Simulation summary

Within r2SCAN meta-GGA, BiSeO in I4/mmm is found to have a CBM effective mass of 0.28 m_e.

Within mBEEF, Lu2VAsO8 in I-4m2 is found to have a CBM effective mass of 2.36 m_e.

Zn2HgCdTeSe3 in Cm, no. 8 was studied in DFT (PBEsol) (remark: doubtful: the gap is so narrow that the bands may be inverted), where its CBM effective mass equals 0.04 m_e.

CaRbCsH4 in I4mm, no. 107 was studied in r2SCAN meta-GGA, where its CBM effective mass equals 0.77 m_e.